Simulation summary

## Ru(0001) (clean surface), reaction Ru(acac)3 → Ru(acac)2* + acac* (Ru(acac)3 = tris(acetylacetonato)ruthenium) at a full inhibitor layer of aniline (bound by aniline → C6H6N* + ½ H2; 1.9 per nm²), less one molecule per cell,, 1.57 nm² supercell, gas pressure 10 Pa
transition-state theory on rev-vdW-DF2//r2SCAN+rVV10 results
remark: not checked against measurements; its electronic state is in doubt; with estimated vibrations
log10 of the reverse rate constant in s⁻¹ (250 °C): 9.0

## W(110) (clean surface), reaction [C8H18O3P]* + MoCl5 → Cl* + [C8H18O3P]MoCl4* at a full inhibitor layer of octylphosphonic acid (bound by OctPO3H2 → PC8H18O3* + ½ H2; 5.4 per nm²), less one molecule per cell,, 1.48 nm² supercell, gas pressure 10 Pa
transition-state theory on rev-vdW-DF2//r2SCAN+rVV10 results
remark: not checked against measurements; from a constrained structure, not a true saddle; the reference layer relaxed to a lower form; with estimated vibrations
log10 of the reverse rate constant in s⁻¹ (400 °C): 9.9

## amorphous HfO2 surface with an OH density of 6.7 nm⁻², reaction Hf(NMe2)4 → HfC8H24N4(H)* (in which the surface's O-H bond parts, with what it took from the surface in brackets; Hf(NMe2)4 = tetrakis(dimethylamido)hafnium) at a full inhibitor layer of isopropanol (bound by iPrOH + OH* → C3H7O* + H2O; 5.0 per nm²), 1.19 nm² supercell, gas pressure 10 Pa
transition-state theory on ωB97M-V//r2SCAN+rVV10 results
remark: not checked against measurements; a product has no bond to the surface, and might desorb; one patch of a glass that a learned potential made; with estimated vibrations
log10 of the reverse rate constant in s⁻¹ (250 °C): 10.1

## Cu(111) (clean surface), reaction SiC4H11* → C4H9* + SiH* + H* at a full inhibitor layer of butylsilane (bound by SiH3(nBu) → SiC4H11* + ½ H2; 6.1 per nm²), cell footprint 1.48 nm²
transition-state theory on optB88-vdW//r2SCAN+rVV10 results
remark: r2SCAN+rVV10 missed its lab check on layers' densities and losses; a higher saddle may lie on the way; a surface atom is also pulled from its site; other bonds change too; the products may lie far above their lowest places; with estimated vibrations
log10 of the reverse rate constant in s⁻¹ (250 °C): 8.9

## clean (100)-oriented TiN surface, reaction [C6H6N]* + MoOCl4 → Cl* + [C6H6N]MoOCl3 at a full inhibitor layer of aniline (bound by aniline → C6H6N* + ½ H2; 4.5 per nm²), 1.78 nm² supercell, gas pressure 10 Pa
transition-state theory on r2SCAN+rVV10 results
remark: not checked against measurements; each molecule is taken to wait as the bound ion; from a constrained structure, not a true saddle; other bonds change too; the top may be a constrained point on the way into the layer; with estimated vibrations
log10 of the reverse rate constant in s⁻¹ (400 °C): 6.2
log10 of the reaction probability per collision (400 °C): -2.4

## Mo(110) (clean surface), reaction C7H15F3NSi* → CH2* + C6H13F3NSi* at a full inhibitor layer of (dimethylamino)dimethyl(3,3,3-trifluoropropyl)silane (bound by SiMe2(C2H4CF3)(NMe2) → SiC7H15NF3* + ½ H2; 2.0 per nm²), cell footprint 1.54 nm²
transition-state theory on rev-vdW-DF2//r2SCAN+rVV10 results
remark: r2SCAN+rVV10 missed its lab check on layers' densities and losses; the products may lie far above their lowest places; the reference surface relaxed to a lower form; with estimated vibrations
log10 of the reverse rate constant in s⁻¹ (250 °C): 7.7

## amorphous Al2O3 with 7.2 OH per nm², reaction [C6H5FN]* + MoCl5 → Cl* + [C6H5FN]MoCl4 at a full inhibitor layer of FC6H4NH2 (bound by FC6H4NH2 + OH* → C6H5NF* + H2O; 3.6 per nm²), 1.11 nm² cell, gas at 10 Pa
transition-state theory on optB88-vdW//r2SCAN+rVV10 results
remark: not checked against measurements; from a constrained structure, not a true saddle; in the adsorbed product the ligand only bridges to the surface; one patch of a glass that a learned potential made; the constraint may raise the top; the slab has a lower form; with estimated vibrations
log10 of the reverse rate constant in s⁻¹ (400 °C): 11.5

## wurtzite CoO(0001) with 5.7 bridging OH per nm² (a model of native cobalt oxide), reaction Hf(NO3)4 → Hf(NO3)3* + NO3*, 1.40 nm² supercell, gas pressure 10 Pa
transition-state theory on r2SCAN+rVV10 results
remark: this method missed its lab check on sticking probabilities; a lower path may exist
log10 of the reverse rate constant in s⁻¹ (250 °C): 0.3